[DD-r²SCAN] 4H-SiC [P63mc], Cl on C's site next to interstitial H, on the quasi-cubic site of C, net spin 1 μB at charge +1 and 0 μB at charge 0, in a metastable form at charge 0 (remark: depends on the cell's size; such values missed their lab check): vertical emission energy for radiative capture of an electron by the defect in charge state +1 = 0.25 eV, Franck-Condon photoionization energy for electron release from charge 0 = 1.15 eV, photon energy of vertical emission on hole capture at charge 0, if radiative = 2.35 eV, vertical photoionization energy for hole emission from charge state +1 = 3.26 eV
[rev-vdW-DF2] reaction Ir(MeCp)(cod)* → Ir(cyclo[CCH2CH2CHCHCH2CH2CH])(MeCp)* + H* on Ir(111) precovered with 7.4 O per nm², 1.61 nm² cell, cod: 1,5-cyclooctadiene (remark: this method missed its lab check on clean surfaces' barriers; includes a transfer of charge that depends on the cell, and is probably overstated): E_TS − E_IS, with the adsorbed reactant as initial state = 1.27 eV
[r²SCAN+rVV10 on rev-vdW-DF2 geometries] bare W(110) substrate, ordered monolayer of C6H6O (R-OH → RO* + ½ H2, R = phenyl), 4.04 molecules per square nanometre, with 2 in the computational cell (remark: this kind of calculation missed its lab check; such changes were mostly too negative; a ring has leant over, and binds through its carbons): work function change upon coating = -1.30 eV
[r2SCAN] zinc-blende GaAs [No. 216], W incorporated on the Ga sublattice, total magnetization (μB): 2 for q = +1, 1 for q = 0 (remark: the spin is unsure): ΔQ (+1/0) = 1.06 amu^½ Å, largest atom displacement on changing charge state, +1/0 = 0.04 Å
[harmonic transition-state theory on rev-vdW-DF2] reaction chd* → cyclo[CH2CHCHCHCHCH]* + H* on Rh(111) precovered with 1.9 (MeCp) per nm², 1.57 nm² cell, chd: 1,3-cyclohexadiene (remark: this method missed its lab check on clean surfaces' barriers; the saddle is mainly another motion than the bond's breaking; may be too fast, as any rise to the separated fragments isn't counted): log10(k_1/s⁻¹), forward step, T = 200 °C = 9.3, log10(k_1/s⁻¹), forward step, T = 300 °C = 10.0, log10(k_1/s⁻¹), forward step, T = 400 °C = 10.4
[optB88-vdW//rev-vdW-DF2] Cl loss from Al(CH3)2Cl* to give Al(CH3)2* and Cl* on the Al-terminated (110) facet of Al3Ta already carrying 8.6 C adatoms per nm², 1.4 nm² surface supercell (remark: the same calculation in rev-vdW-DF2 missed its lab check on clean surfaces' barriers; the surface itself rearranges; an adsorbed state may be short-lived; it may split as it lands; the layer has a lower arrangement that the search missed; may include a further rebuilding of the surface; further bonds break past the saddle): E_TS − E_IS, with the adsorbed reactant as initial state = 0.50 eV
[r2SCAN] NH-decorated O vacancy near the interface of monoclinic HfO2(001) on an amorphous SiO2 layer, d_int = 2.0 Å (in a-SiO2, from interface #1) (remark: one site in one model; the same calculation in HSE06 missed its lab check): ε(+3/+1) − E_VBM (monoclinic HfO2) = 1.01 eV, ε(+1/0) − E_VBM (monoclinic HfO2) = 1.15 eV
[PBEsol + SOC + Landauer transport] (433) twin boundary in WSi2 with the C11b structure (remark: the same calculation in r2SCAN missed its lab check on pure metals' clean boundaries; sensitive to the cell, as the crystal has few channels): specific resistance = 14.7 fΩ m², ⟨R⟩, average electron reflection probability = 67.4 %, Landauer conductance per unit area = 0.04587 ×10¹⁵ S/m²